First-principles data

When Zn2IrMg (100) (I-4m2, No. 119) (7.5 Å thick film) is calculated with r2SCAN meta-GGA, the work function is 4.02 eV.
When FeSc6Se2 (10-10) (P-62m, No. 189) (6.3 Å thick film) is calculated with DFT-LDA, the work function is 3.18 eV.
We ran r2SCAN meta-GGA on InCu5 (100) (Cmmm, No. 65) (3.8 Å thick film) and found that its work function is 4.39 eV.
We ran DFT-LDA on AlMnSi (001) (P4/nmm, No. 129) (11.4 Å thick film) and found that its work function is 4.75 eV.
When a neutral Zn vacancy (site 2 of 2) in a sheet of In2Zn2S5 (36-site supercell) is calculated with HSE06 hybrid DFT (remark: doubtful), the work function is 7.22 eV.
We ran HLE17 on ZnPdRhY (110) (F-43m, No. 216) (6.8 Å thick film) and found that its work function is 3.87 eV.
We ran r²SCAN+rVV10 on an isolated sheet of neptunyl fluoride (NpO2F2) (R-3m, No. 166) (thickness of 2 layers) (remark: doubtful) and found that its work function is 7.57 eV.
We ran GGA-PBEsol on CoLa2Ba (11-20) (R-3m, No. 166) (4.0 Å thick film) and found that its work function is 2.30 eV.
We ran HSE06 hybrid DFT on Co2MoTi3Si3 (010) (Amm2, No. 38) (10.7 Å thick film) and found that its work function is 4.08 eV.
We ran GGA-PBEsol on a (10-10) film of MgAl2B6 (about 14 Å thick ({11-20} on the underlying hexagonal axes), with In for the outermost Al) and found that its work function is 4.18 eV.
We ran r²SCAN+D3(BJ)-ATM on GaCu2Ca2 (100) (Immm, No. 71) (4.2 Å thick film) and found that its work function is 2.86 eV.
When Ni2Co2Fe3 (11-20) (R3m, No. 160) (6.2 Å thick film) is calculated with DFT-LDA, the work function is 4.22 eV.
We ran r²SCAN+rVV10 on the (11-20) surface of RbIrPoO6 (P312) (5.5 Å film) (remark: doubtful) and found that its work function is 5.91 eV.
When an isolated sheet of FeTaTe2 (P3m1, No. 156) (thickness of 2 layers) is calculated with HSE06+D3(BJ) (remark: doubtful: the cells may be in different spin or electronic states, so their differences needn't come from the stated change), the work function is 4.03 eV.
We ran HSE06 hybrid DFT on Cu2RhBa (11-20) (R-3m, No. 166) (8.5 Å thick film) and found that its work function is 3.04 eV.
When a (010) film of NbW2Mo (about 9 Å thick (on the ordered crystal's own axes), with V for the outermost Mo) is calculated with HSE06 hybrid DFT, the work function is 4.71 eV.
We ran GGA-PBEsol on a Cd dopant on a Ga site in a sheet of GaSF (1/12 substitution) (remark: doubtful) and found that its work function is 8.22 eV.
We ran SCAN+rVV10 on a thin film exposing the (100) face of NiCaPN (about 7 Å thick, orientation given in the ordered crystal's axes, with lead in place of the outermost calcium) and found that its work function is 3.60 eV.
We ran HISS on a thin film exposing the (100) face of RhMnSrGe2 (~8 Å thick, outermost Mn replaced by Fe) (remark: doubtful) and found that its work function is 3.69 eV.
When the (100) surface of Pt2CuZn (I4/mmm) (7.9 Å film) is calculated with r²SCAN+SOC, the work function is 5.00 eV.
When a thin film exposing the (110) face of CuRu2NbTa2 (~8 Å thick, outermost Ru replaced by Ir) is calculated with GGA-PBEsol, the work function is 4.34 eV.
We ran HSE06 hybrid DFT on Cu5AgPt4 (101) (P4/mmm, No. 123) (10.8 Å thick film) and found that its work function is 4.85 eV.
When the (110) surface of Ti5Se4 (I4/m) (13.6 Å film) is calculated with r²SCAN+SOC, the work function is 3.58 eV.
We ran r2SCAN meta-GGA on RhFeBaAs2 (100) (I-4m2, No. 119) (4.0 Å thick film) and found that its work function is 4.36 eV.